HSE06 run on ZrSiO4 (I41/amd), C on Zr's site finished: nearest-neighbour C–O distance, charge state -3 = 1.26 Å, displacement of C from the lattice site in charge state -3 = 1.40 Å